Formula & Symmetry & System & Method & Remark & Result \\
\hline
Pt5Al3 & Pbam & Au substituting for Pt (next to 5 Al and 7 Pt), 1 in 20 & TM & - & density of states within about 0.4 eV of the Fermi level 0.312 states/eV per atom \\
La2Zn3GaGe4 & P-4m2 & neutral missing La atom, 30-atom cell & r2SCAN meta-GGA & - & density of states within about 0.4 eV of the Fermi level 0.272 states/eV per atom \\
Rh2PtIn & P4/mmm & - & r2SCAN meta-GGA & - & density of states within about 0.4 eV of the Fermi level 0.829 states/eV per atom \\
Zr2Ti4CrN7 & I4/mmm & - & r2SCAN meta-GGA & not the ground state & density of states within about 0.4 eV of the Fermi level 0.404 states/eV per atom; spin polarisation near the Fermi level -0.34 %; largest spin moment on one atom 2.564 μB \\
TiMo3Se8 & P-6m2 & - & HSE06+D3(BJ) & - & density of states within about 0.4 eV of the Fermi level 0.086 states/eV per atom \\
Sc2Ni2Si & Immm & substitutional Ga on the Si site, 25% Ga & DFT-LDA & - & density of states within about 0.4 eV of the Fermi level 0.777 states/eV per atom \\
Mg3Zr2 & R-3m & substitutional Ti on the Zr site, 1 in 14 & GGA-PBEsol & - & density of states within about 0.4 eV of the Fermi level 0.804 states/eV per atom \\
TaWMo5 & I4mm & - & HSE06 hybrid DFT & - & density of states within about 0.4 eV of the Fermi level 0.342 states/eV per atom \\
NbW3Se7Te & P3m1 & substitutional I on the Se site (site 4 of 7), 1 in 21 & rVV10 & - & density of states within about 0.4 eV of the Fermi level 0.244 states/eV per atom \\
Y3PtAl3Ge2 & P-62m & neutral O interstitial, 27-atom cell & HSE06 hybrid DFT & - & density of states within about 0.4 eV of the Fermi level 0.311 states/eV per atom \\
MgRu2B2 & P4/mbm & substitutional Cu on the Ru site, 1 in 12 & HSEsol & - & density of states within about 0.4 eV of the Fermi level 0.180 states/eV per atom \\
AlB2-type TaB2 & - & substitutional Cd on the Ta site, 1 in 24 & vdW-DF3-opt2 & - & density of states within about 0.4 eV of the Fermi level 0.312 states/eV per atom \\
MgSc2Sn & P4/mmm & neutral interstitial B, 32-atom cell & DFT-LDA & - & density of states within about 0.4 eV of the Fermi level 0.865 states/eV per atom \\
Si5C & Cmc21 & neutral Si vacancy (site 5 of 5), 60-atom cell & HSE06 hybrid DFT & doubtful: the average over energy may be far from the value at the Fermi level itself, and can even change the other way & density of states within about 0.4 eV of the Fermi level 0.026 states/eV per atom \\
Ta3Nb4N7 & I4/mmm & - & vdW-DF-cx & - & density of states within about 0.4 eV of the Fermi level 0.442 states/eV per atom \\
V3Te2 & I4/mmm & substitutional P on the Te site, 1 in 10 & OFR2 & - & density of states within about 0.4 eV of the Fermi level 0.747 states/eV per atom \\
ordered Ta0.5Nb2.5Ir & P-4m2 & neutral Nb on the Ir site, 32-atom cell & r2SCAN+SOC & - & density of states within about 0.4 eV of the Fermi level 0.660 states/eV per atom \\
HfZr2VTe8 & P2/m & neutral Te vacancy (site 2 of 4), 24-atom cell & r2SCAN+D3(BJ) & doubtful & density of states within about 0.4 eV of the Fermi level 0.478 states/eV per atom; spin polarisation near the Fermi level 42.27 %; net spin moment of the cell 4.412 μB \\
TiAuIn2 & P4/mmm & neutral missing Ti atom, 32-atom cell & r2SCAN+SOC & - & density of states within about 0.4 eV of the Fermi level 0.529 states/eV per atom \\
MgLa7 & Fm-3m & neutral La on the Mg site, 32-atom cell & r2SCAN+SOC & - & density of states within about 0.4 eV of the Fermi level 1.334 states/eV per atom \\
Heusler FeCo2Ge & Fm-3m & Cd substituting for Co, 1 in 16 & GGA-PBEsol & - & density of states within about 0.4 eV of the Fermi level 1.039 states/eV per atom; spin polarisation near the Fermi level -63.86 %; net spin moment of the cell 41.93 μB; largest spin moment on one atom 2.816 μB \\
MgSc3N & P1 & neutral missing Sc atom (site 3 of 6), 30-atom cell & HISS & - & density of states within about 0.4 eV of the Fermi level 0.622 states/eV per atom \\
La3Cu & P4/mmm & substitutional Y on the La site (12-fold site), 1 in 24 & r2SCAN meta-GGA & - & density of states within about 0.4 eV of the Fermi level 1.338 states/eV per atom \\
Ta2MoAlN2 & P21/m & neutral Al-on-Ta antisite (site 2 of 2), 24-atom cell & vdW-DF3-opt1 & - & density of states within about 0.4 eV of the Fermi level 0.263 states/eV per atom \\
UAsSb & P4/nmm & substitutional Sn on the As site, 1 in 8 & DFT-LDA & - & density of states within about 0.4 eV of the Fermi level 2.089 states/eV per atom; spin polarisation near the Fermi level 2.64 %; net spin moment of the cell 0.632 μB; largest spin moment on one atom 1.619 μB \\
Ti3IrRhIn3 & P3 & substitutional Ru on the Rh site, 1 in 6 & r2SCAN meta-GGA & - & density of states within about 0.4 eV of the Fermi level 0.485 states/eV per atom \\
ScV3B8 & P6/mmm & neutral Sc vacancy, 48-atom cell & HSE06 hybrid DFT & - & density of states within about 0.4 eV of the Fermi level 0.241 states/eV per atom \\
Ra2ScWO6 & Fm-3m & neutral W-on-Sc antisite, 40-atom cell & GGA-PBEsol & - & density of states within about 0.4 eV of the Fermi level 0.262 states/eV per atom \\
γ-GdH3 & - & neutral missing H atom (9-fold site), 24-atom cell & HISS & - & density of states within about 0.4 eV of the Fermi level 0.024 states/eV per atom; net spin moment of the cell 43 μB; largest spin moment on one atom 6.952 μB \\
LaNiO3 & R-3c & substitutional Sc on the Ni site, 12.5% Sc & r2SCAN meta-GGA & - & density of states within about 0.4 eV of the Fermi level 0.109 states/eV per atom; spin polarisation near the Fermi level 92.70 %; net spin moment of the cell 7 μB; largest spin moment on one atom 1.238 μB \\
Nb2Pd & Fmmm & - & HSE06 hybrid DFT & - & density of states within about 0.4 eV of the Fermi level 0.586 states/eV per atom \\
Y2Rh3Au & R-3m & neutral missing Y atom, 24-atom cell & r2SCAN meta-GGA & - & density of states within about 0.4 eV of the Fermi level 0.726 states/eV per atom \\